First-principles data

Q: What does G0W0 with spin-orbit coupling give for Bi₂SrO₄ (C2/m)?
A: The computed Eg is 4.02 eV.

Task: estimate the DD-RSH-CAM with spin-orbit coupling result for CdKAs (P4/nmm).
Answer: computed Eg 0.98 eV